{"compound": "(Mg, Ti)-codoped w-GaN with Mg on 8.33% and Ti on 8.33% of cation sites", "system": "fully relaxed Ga40Mg4Ti4N48 supercell, one special quasi-random structure", "method": "HSE", "remark": "not checked against measurements", "static dielectric tensor component ε_11 = ε_22 at constant strain (3 ∥ c)": 9.92, "static dielectric tensor component ε_33 at fixed strain": 11.61}
{"compound": "wurtzite AlN with 33.3% Gd on the cation sublattice", "system": "fully relaxed Al32Gd16N48 supercell, one special quasi-random structure", "method": "DFT-LDA", "static dielectric tensor component ε_11 = ε_22 at constant strain (3 ∥ c)": 11.20, "static dielectric tensor component ε_33 at fixed strain": 14.16}
{"compound": "wurtzite GaN with 16.7% In on the cation sublattice", "system": "(0001) film, equibiaxial strain +1%, one SQS realization, cell contents Ga40In8N48", "method": "r²SCAN+rVV10", "remark": "not checked against measurements", "static dielectric tensor component ε_11 = ε_22 at constant strain (3 ∥ c)": 10.42, "static dielectric tensor component ε_33 at fixed strain": 11.36}
{"compound": "(Mg, Ti)-codoped w-Al0.67Sc0.33N with Mg on 4.17% and Ti on 4.17% of cation sites", "system": "fully relaxed Al28Sc16Ti2Mg2N48 supercell, one special quasi-random structure", "method": "r²SCAN", "static dielectric tensor component ε_11 = ε_22 at constant strain (3 ∥ c)": 9.78, "static dielectric tensor component ε_33 at fixed strain": 13.73}
{"compound": "wurtzite AlN with B on 2.08% of the cation sites", "system": "stress-free, one quasi-random Al47BN48 cell", "method": "HSE", "static dielectric tensor component ε_11 = ε_22 at constant strain (3 ∥ c)": 7.82, "static dielectric tensor component ε_33 at fixed strain": 9.22}
{"compound": "wurtzite Al0.67Sc0.33N with 8.33% B on the cation sublattice", "system": "(0001) film, equibiaxial strain -2%, one SQS realization, cell contents Al28Sc16B4N48", "method": "GGA-PBEsol", "remark": "not checked against measurements", "static dielectric tensor component ε_11 = ε_22 at constant strain (3 ∥ c)": 10.66, "static dielectric tensor component ε_33 at fixed strain": 15.80}
{"compound": "wurtzite GaN with 16.7% Gd on the cation sublattice", "system": "fully relaxed Ga40Gd8N48 supercell, one special quasi-random structure", "method": "r²SCAN+rVV10", "remark": "not checked against measurements", "static dielectric tensor component ε_11 = ε_22 at constant strain (3 ∥ c)": 10.85, "static dielectric tensor component ε_33 at fixed strain": 12.64}
{"compound": "wurtzite GaN with Mg on 16.7% of the cation sites and Nb on 8.33% of the cation sites", "system": "stress-free, one quasi-random Ga36Mg8Nb4N48 cell", "method": "GGA-PBEsol", "remark": "not checked against measurements", "static dielectric tensor component ε_11 = ε_22 at constant strain (3 ∥ c)": 11.12, "static dielectric tensor component ε_33 at fixed strain": 12.60}
{"compound": "wurtzite GaN with 8.33% Sc on the cation sublattice", "system": "(0001) film, equibiaxial strain +1%, one SQS realization, cell contents Ga44Sc4N48", "method": "DFT-LDA", "remark": "not checked against measurements", "static dielectric tensor component ε_11 = ε_22 at constant strain (3 ∥ c)": 10.31, "static dielectric tensor component ε_33 at fixed strain": 11.55}
{"compound": "wurtzite AlN with 16.7% B on the cation sublattice", "system": "(0001) film, equibiaxial strain 0%, one SQS realization, cell contents Al40B8N48", "method": "DFT-LDA", "remark": "not checked against measurements", "static dielectric tensor component ε_11 = ε_22 at constant strain (3 ∥ c)": 8.72, "static dielectric tensor component ε_33 at fixed strain": 10.17}
{"compound": "wurtzite Al0.67Sc0.33N with 8.33% Y on the cation sublattice", "system": "fully relaxed Al28Sc16Y4N48 supercell, one special quasi-random structure", "method": "r²SCAN", "static dielectric tensor component ε_11 = ε_22 at constant strain (3 ∥ c)": 10.13, "static dielectric tensor component ε_33 at fixed strain": 13.94}
{"compound": "wurtzite GaN with 16.7% Gd on the cation sublattice", "system": "(0001) film, equibiaxial strain +2%, one SQS realization, cell contents Ga40Gd8N48", "method": "r²SCAN", "remark": "not checked against measurements", "static dielectric tensor component ε_11 = ε_22 at constant strain (3 ∥ c)": 11.53, "static dielectric tensor component ε_33 at fixed strain": 13.44}
{"compound": "wurtzite AlN with Lu on 33.3% of the cation sites", "system": "(0001) film at +2% biaxial strain, one quasi-random Al32Lu16N48 cell", "method": "r²SCAN", "remark": "not checked against measurements", "static dielectric tensor component ε_11 = ε_22 at constant strain (3 ∥ c)": 9.67, "static dielectric tensor component ε_33 at fixed strain": 13.48}
{"compound": "wurtzite Al0.75Sc0.25N with Mg on 12.5% of the cation sites and compensating vacancies on 4.17% of the N sites", "system": "stress-free, one quasi-random Al30Sc12Mg6N46 cell", "method": "DFT-LDA", "static dielectric tensor component ε_11 = ε_22 at constant strain (3 ∥ c)": 9.81, "static dielectric tensor component ε_33 at fixed strain": 14.34}
{"compound": "wurtzite Al0.67Sc0.33N with 8.33% Ga on the cation sublattice", "system": "(0001) film, equibiaxial strain +1%, one SQS realization, cell contents Al28Sc16Ga4N48", "method": "GGA-PBEsol", "remark": "not checked against measurements", "static dielectric tensor component ε_11 = ε_22 at constant strain (3 ∥ c)": 10.29, "static dielectric tensor component ε_33 at fixed strain": 15.13}
{"compound": "Hf-doped wurtzite Al0.75Sc0.25N with Hf on 12.5% of cation sites and charge-compensating vacancies on 4.17% of cation sites", "system": "fully relaxed Al28Sc12Hf6N48 supercell, one special quasi-random structure", "method": "DFT-LDA", "static dielectric tensor component ε_11 = ε_22 at constant strain (3 ∥ c)": 10.38, "static dielectric tensor component ε_33 at fixed strain": 18.65}
{"compound": "(Mg, Ta)-codoped w-AlN with Mg on 25% and Ta on 12.5% of cation sites", "system": "(0001) film, equibiaxial strain +2%, one SQS realization, cell contents Al30Mg12Ta6N48", "method": "r²SCAN+rVV10", "remark": "not checked against measurements", "static dielectric tensor component ε_11 = ε_22 at constant strain (3 ∥ c)": 9.19, "static dielectric tensor component ε_33 at fixed strain": 12.32}
{"compound": "wurtzite GaN with La on 8.33% of the cation sites", "system": "(0001) film at -1% biaxial strain, one quasi-random Ga44La4N48 cell", "method": "DFT-LDA", "remark": "not checked against measurements", "static dielectric tensor component ε_11 = ε_22 at constant strain (3 ∥ c)": 11.15, "static dielectric tensor component ε_33 at fixed strain": 12.58}
{"compound": "(Sr, Zr)-codoped w-AlN with Sr on 4.17% and Zr on 4.17% of cation sites", "system": "fully relaxed Al44Sr2Zr2N48 supercell, one special quasi-random structure", "method": "DFT-LDA", "static dielectric tensor component ε_11 = ε_22 at constant strain (3 ∥ c)": 8.90, "static dielectric tensor component ε_33 at fixed strain": 11.43}
{"compound": "Hf-doped wurtzite GaN with Hf on 6.25% of cation sites and charge-compensating vacancies on 2.08% of cation sites", "system": "fully relaxed Ga44Hf3N48 supercell, one special quasi-random structure", "method": "r²SCAN+rVV10", "remark": "not checked against measurements", "static dielectric tensor component ε_11 = ε_22 at constant strain (3 ∥ c)": 9.95, "static dielectric tensor component ε_33 at fixed strain": 11.31}
{"compound": "wurtzite-type Al0.67Sc0.33N with charge-balanced vacancy concentrations of 2.08% on the cation sublattice and 2.08% on the N sublattice", "system": "fully relaxed Al31Sc16N47 supercell, one special quasi-random structure", "method": "GGA-PBEsol", "static dielectric tensor component ε_11 = ε_22 at constant strain (3 ∥ c)": 10.18, "static dielectric tensor component ε_33 at fixed strain": 15.25}
{"compound": "(Ca, Ge)-codoped w-GaN with Ca on 16.7% and Ge on 16.7% of cation sites", "system": "fully relaxed Ga32Ca8Ge8N48 supercell, one special quasi-random structure", "method": "r²SCAN+rVV10", "remark": "not checked against measurements", "static dielectric tensor component ε_11 = ε_22 at constant strain (3 ∥ c)": 10.70, "static dielectric tensor component ε_33 at fixed strain": 11.67}
{"compound": "wurtzite BeO with 8.33% Zn on the cation sublattice", "system": "fully relaxed Be44Zn4O48 supercell, one special quasi-random structure", "method": "r²SCAN", "remark": "not checked against measurements", "static dielectric tensor component ε_11 = ε_22 at constant strain (3 ∥ c)": 7.12, "static dielectric tensor component ε_33 at fixed strain": 7.95, "ordinary component of the high-frequency dielectric tensor, E ⊥ c": 3.04, "ε_∞,∥": 3.09}
{"compound": "(Zn, V)-codoped w-AlN with Zn on 4.17% and V on 2.08% of cation sites", "system": "fully relaxed Al45Zn2VN48 supercell, one special quasi-random structure", "method": "GGA-PBEsol", "static dielectric tensor component ε_11 = ε_22 at constant strain (3 ∥ c)": 8.85, "static dielectric tensor component ε_33 at fixed strain": 10.70}